First-principles data

Compound  Symmetry  Theory  Result
Sr2CaP2  Cmc2_1, no. 36  Boltzmann equation in r2SCAN+rVV10  relative coherence contribution to the lattice thermal conductivity at 300 K (BTE, r2SCAN) 7.84 %; max-to-min anisotropy ratio of the phonon thermal conductivity at 300 K from r²SCAN BTE calculations 1.34; worst-direction phonon thermal conductivity kph at 300 K (Boltzmann transport, r2SCAN) 1.74 W/(m K); mean relative phonon linewidth at 300 K (BTE, r2SCAN) 2.34 %; average lattice thermal conductivity at 300 K from the Boltzmann transport equation with r2SCAN 1.96 W/(m K)
LiCuIn2Te4  I-4  Boltzmann equation in r2SCAN+rVV10  relative coherence contribution to the lattice thermal conductivity at 300 K (BTE, r2SCAN) 0.99 %; max-to-min anisotropy ratio of the phonon thermal conductivity at 300 K from r²SCAN BTE calculations 1.00; worst-direction phonon thermal conductivity kph at 300 K (Boltzmann transport, r2SCAN) 5.45 W/(m K); mean relative phonon linewidth at 300 K (dispersion-corrected r2SCAN) 1.6 %; average lattice thermal conductivity at 300 K from the Boltzmann transport equation with r2SCAN 5.46 W/(m K)